Calculated properties

Crystal, Symmetry, Method, Theoretical density [g/cm3], Electronic DOS g(EF) [per eV per atom]
KCd2, Fd-3m, DFT-PBEsol, 5.16, 0.48